We ran PBEsol on a neutral Vac_W center (site 1 of 2) in ordered W0.8Mo0.2Si2 in Immm (30-atom simulation cell, with respect to the elemental phases) and found that its defect formation energy is 3.5 eV. We ran PBEsol on a neutral Sn-on-Si antisite (site 1 of 3) in Sn3Si3CGe5 in Cm (36-atom cell, from the pure elements) and found that its defect formation energy is 0.4 eV. When a neutral Cu-on-Ag antisite in AgCuZn2 in I-4m2 (36-atom cell, from the pure elements) is calculated with HSE06 (remark: doubtful: it includes the strain energy of another functional's geometry), the defect formation energy is -0.2 eV. We ran PET-OMat-S+D3(BJ) (machine-learned potential) on a neutral Vac_Ga center (next to 1 In and 3 Se) in ordered In0.25Ga0.75Se0.75S0.25 in R3m (32-atom simulation cell, with respect to the elemental phases) and found that its defect formation energy is 2.0 eV.